Calculated properties

| compound | space group | case | theory | γ_avg [J/m²] | mean surface stress (f_xx + f_yy)/2 (tension positive) [N/m] |
|---|---|---|---|---|---|
| Pd5YAs | P4/mmm | (100) facet, Pd3As termination above YPd2 and, on the other side, YPd2 termination above Pd3As | r2SCAN | 1.47 | 1.5 |
| Al2GaCu3Se6 | C2 | (11-2) facet, 3 Se termination above Ga2Al, 3 Se and 3 Al and, on the other side, 3 Cu termination above 3 Se, 3 Cu, 3 Se and 3 Al | r2SCAN | 0.46 | 0.1 |